Calculated properties

YWO4 (space group C2/c) | OFR2 | electronic density of states near the Fermi level (within about 0.4 eV) 0.459 states/eV per atom
lead titanate (space group C2/c, #15) | HSE06 | theoretical largest energy gap near the Fermi level 3.865 eV | theoretical E_LUMO − E_HOMO 3.865 eV
GaAlS3 (space group R3c) | LDA (remark: doubtful) | electron band mass 0.18 m₀
RhPtGe (rhodium platinum germanide) (space group F-43m, #216), neutral Rh(Ge) defect, 24-atom cell, chemical potentials of the pure elements | PBEsol | formation enthalpy 3.71 eV
Cr-Ni compound CrNi2 (space group I4/mmm, #139), (001) slab, thickness t = 5.3 Å | LDA | theoretical E_gap 0.00 eV
Ca-Mg-Ga compound Ca3Mg2Ga4 (space group C2/m, #12), neutral V(Ga) defect (3-fold site), 27-site supercell | PBEsol | electronic density of states near the Fermi level (within about 0.4 eV) 0.522 states/eV per atom
In2Al2P3As (space group Cmm2), neutral As vacancy, 32-atom cell, from the pure elements | LDA (remark: doubtful: it includes the strain energy of another functional's geometry) | formation enthalpy 3.43 eV
Co-Pt-Ni compound Co5Pt3Ni6 (space group P3m1, #156), Zn(Ni) defect (site 1 of 6), doped with 5.56% zinc | r2SCAN | electronic density of states near the Fermi level (within about 0.4 eV) 0.975 states/eV per atom | spin polarization around the Fermi energy -68.00 % | total spin magnetic moment of the cell 42.32 Bohr magnetons | maximum site-projected spin moment 2.028 Bohr magnetons
Hf2ZrTiN4 (space group P4/mmm), C substituting for N (next to 4 Hf and 2 Zr), 1 in 16 | HSE12s | electronic density of states near the Fermi level (within about 0.4 eV) 0.312 states/eV per atom
gamma-indium monoselenide, Au(In) defect (site 2 of 2), 1 out of 14 | LDA+U | theoretical E_LUMO − E_HOMO 0.046 eV
KRhTe2 (space group P-3m1), (10-10) surface, 10.6 Å film | r2SCAN | surface energy per unit area 0.43 J/m²
Hf2ZrCN2 (space group Immm, #71) | PET-OMat-S (machine-learned potential) | mean atomic volume 12.1 A^3/atom
Ca-Au-Al compound Ca2Au2Al (space group C2/c, #15), (100) slab, thickness t = 9.8 Å | HSE06 | theoretical E_gap 0.00 eV
ilmenite cadmium metastannate, Si(Sn) defect, 1 out of 8 | PBEsol | substitution energy E_sub -2.53 eV
Sn5Ge4Si7 (space group Pm, #6) | HSE06 | formation energy per atom 0.16 eV per atom
Ca2Ti2SO5 (space group Fmm2, #42) | MACE-MPA-0 (machine-learned potential) | elastic Debye temperature θD 507.5 K
BaCaSi (barium calcium silicide) (space group Pnma, #62), (010) slab, thickness t = 12.5 Å | PBEsol | CBM depth below vacuum 2.58 eV
Al5AsTeSe3 (space group Imm2, #44) | PBEsol | average distance between Te and its 6 nearest neighbours 2.813 Å
Zn3SSe2(010) slab (space group Cc, #9), thickness t = 11.8 Å | HISS | theoretical min. direct gap 3.358 eV
Cs2Hg3Sn2S8 (cesium mercury tin sulfide) (space group P-1, #2), Al(Hg) defect (3-fold site), 1 out of 6 | MACE-MPA-0 (machine-learned potential) | substitution energy E_sub -2.51 eV
Nb-Pd-Au compound Nb5Pd4Au (space group P4/mmm, #123), (110) slab, thickness t = 5.9 Å | r2SCAN | surface energy per unit area 2.15 J/m²
Ga4Al3As6Sb (space group R3m, #160), Ge(Ga) defect (site 1 of 4), 1 out of 12 | optPBE-vdW (remark: doubtful) | total spin magnetic moment of the cell 0.320 Bohr magnetons | maximum site-projected spin moment 0.042 Bohr magnetons
FrRb3Se2 (francium rubidium selenide) (space group P-4m2, #115), neutral V(Fr) defect, 24-atom cell, chemical potentials of the pure elements | HSE06 (remark: doubtful: it includes the strain energy of another functional's geometry) | formation enthalpy 2.68 eV
Y4ScS5 (yttrium scandium sulfide) (space group I4/mmm, #139), neutral V(S) defect (next to 6 Y), 50-site supercell | BEEF-vdW | electronic density of states near the Fermi level (within about 0.4 eV) 0.505 states/eV per atom
Sc4GaN5 (scandium gallium nitride) (space group Immm, #71) | optPBE-vdW | theoretical min. direct gap 0.885 eV
CsRbAg6Te3S (space group Cm) | r2SCAN | elastic Debye temperature θD 119.4 K
Nb3WC4 (niobium tungsten carbide) (space group R-3m, #166), (11-20) slab, thickness t = 6.3 Å | r²SCAN+SOC | work function φ 4.06 eV
CoPtNiAl (space group R3m) | MACE-MPA-0 (machine-learned potential) | G_VRH 75.30 GPa | aggregate Young's modulus Y (VRH) 199.2 GPa | C11 292.8 GPa | C12 135.5 GPa | C13 125.4 GPa | C33 330.9 GPa
Ti2Ni3Si4 (titanium nickel silicide) (space group P-3m1, #164) | PET-OMat-S (machine-learned potential) | mean atomic volume 14.3 A^3/atom
FeNi2B2 (iron nickel boride) (space group C2/m, #12) | MACE-MPA-0 (machine-learned potential) (remark: doubtful: it relaxed to a cell whose proportions differ from the given one's by over 8%) | enthalpy of mixing ΔH_mix from the Immm end members Fe3B2 and Ni3B2 108.1 meV per atom
cubic antiperovskite Ca3SnO, Bi(Ca) defect, 1 out of 21 | LDA | theoretical E_LUMO − E_HOMO 0.000 eV
tritin tetroxide (space group P2_1/c, #14) | r²SCAN+rVV10 | average distance between Sn and its 3 nearest neighbours 2.088 Å